First-principles data

Within r2SCAN+rVV10, monoclinic Pb₂AuBr₆ (lead gold bromide) [P2₁/c] is found to have an enthalpy of formation of -0.7 eV per atom.

Within DFT-r2SCAN, orthorhombic Sr₂Pd₅Ga₅ intermetallic [Pmmm] is found to have an enthalpy of formation of -0.7 eV per atom.

Within DFT-r2SCAN, Ti4Nb2Zn3C3 [C2/c] is found to have an enthalpy of formation of -0.6 eV per atom.

K3Li2IO6 [C2/m] was studied in DFT-r2SCAN, where its enthalpy of formation equals -1.5 eV per atom.

orthorhombic CrPd₁₄As (chromium palladium arsenide) [Amm2] was studied in DFT-r2SCAN, where its enthalpy of formation equals -0.1 eV per atom.

Cu5SnGe [P4/mmm] was studied in DFT-r2SCAN, where its enthalpy of formation equals 0.1 eV per atom.

orthorhombic Y₄SbAs₂ [Cmcm] was studied in r2SCAN+rVV10, where its enthalpy of formation equals -1.4 eV per atom.

trigonal YbCd₂Sb₂ (ytterbium cadmium antimonide) [P3̄m1] was studied in r2SCAN+rVV10, where its enthalpy of formation equals -0.5 eV per atom.

Rb3NaCu2Cl8 [C2/m] was studied in r2SCAN+rVV10, where its enthalpy of formation equals -1.6 eV per atom.

monoclinic Ba₃Sn₂P₄ (barium tin phosphide) [C2/c] was studied in r2SCAN+rVV10, where its enthalpy of formation equals -0.9 eV per atom.

La3Ag2Au9 [Immm] was studied in DFT-r2SCAN, where its enthalpy of formation equals -0.6 eV per atom.

tetragonal K₂SeCl₂F₄ [I4/mmm] was studied in DFT-r2SCAN, where its enthalpy of formation equals -2.0 eV per atom.

Within DFT-r2SCAN, Sc₂InC MAX phase is found to have an enthalpy of formation of -0.7 eV per atom.

monoclinic KNaTl₂Cl₄ (potassium sodium thallium chloride) [P2/m] was studied in r2SCAN+rVV10, where its enthalpy of formation equals -1.7 eV per atom.

Ag5Zn2Sn [Immm] was studied in DFT-r2SCAN, where its enthalpy of formation equals 0.0 eV per atom.

Within DFT-r2SCAN, orthorhombic Y₂Rh₄IrB₄ (yttrium rhodium iridium boride) [Fmmm] is found to have an enthalpy of formation of -0.8 eV per atom.